Simulation summary

| Crystal | System | Theory | Remark | Gallium-71 quadrupolar coupling C_Q [MHz] |
|---|---|---|---|---|
| amorphous InGaO_x (In/Ga = 1/2) | Ga atom (bonded to 5 O; 3.76 Å from the defect) at an O vacancy holding one H (charge +1; as H on metal; the missing O was bonded to 3 In and 1 Ga; nearest metals Ga at 1.9 Å, In at 2.1 Å, In at 2.3 Å, In at 2.7 Å and In at 3.6 Å) | LAK on r2SCAN geometries | such values missed their lab check; a learned potential made the glass | 19.4 |
| amorphous InGaO_x (In/Ga = 1/5) | Ga atom (bonded to 4 O; 3.70 Å from the defect) at interstitial H (charge -1; as H on metal; nearest metals Ga at 1.6 Å, Ga at 2.9 Å, In at 3.4 Å, In at 3.4 Å and Ga at 3.5 Å) | LAK on r2SCAN geometries | such values missed their lab check; a learned potential made the glass; usually not the lowest form at this charge | 11.5 |
| amorphous GaZnO_x (Ga/Zn = 5/1) | Ga atom (bonded to 5 O; to 4 O without the defect; 2.29 Å from the defect) (the lower in coupling of 2 such) at interstitial H (charge -1; as a hydroxyl; nearest metals Ga at 2.3 Å, Ga at 2.3 Å, Zn at 3.0 Å, Ga at 3.0 Å and Ga at 3.1 Å) | LAK on r2SCAN geometries | such values missed their lab check; a learned potential made the glass; the structure isn't a minimum in HSE06; metals trap two of the electrons | -25.8 |
| amorphous GaZnO_x (Ga/Zn = 2/1) | Ga atom (bonded to 4 O; 3.65 Å from the defect) at an O vacancy holding one H (charge +1; as H on metal; the missing O was bonded to 2 Ga and 2 Zn; nearest metals Zn at 1.9 Å, Ga at 1.9 Å, Zn at 2.4 Å, Ga at 2.4 Å and Zn at 3.4 Å) | HSE06 on r2SCAN geometries | such values missed their lab check; a learned potential made the glass; the sign means little, as η is near 1 | -9.3 |
| amorphous GaZnO_x (Ga/Zn = 1/1) | Ga atom (bonded to 4 O at 1.85 to 1.89 Å), defect-free, quenched sample 8 | r2SCAN with semicore states | such values missed their lab check; a learned potential made the glass | 9.1 |
| amorphous Ga2O3 | Ga atom (bonded to 4 O at 1.81 to 1.90 Å), defect-free, quenched sample 7 | r2SCAN with semicore states | such values missed their lab check; a learned potential made the glass | 16.3 |
| amorphous In-Ga-Zn-O (In:Ga:Zn = 2:3:1) | Ga atom (bonded to 4 O; to 5 O without the defect; 3.05 Å from the defect) at an O vacancy holding one H (charge -1; as H on metal; the missing O was bonded to 1 In and 2 Ga; nearest metals Ga at 1.7 Å, In at 1.8 Å, Ga at 2.1 Å, Ga at 3.0 Å and Ga at 3.5 Å) | LAK on r2SCAN geometries | such values missed their lab check; a learned potential made the glass; the structure isn't a minimum in HSE06; metals trap two of the electrons, and in HSE06 such forms are almost never as stable as charge +1; includes a lasting rearrangement of the glass | 12.4 |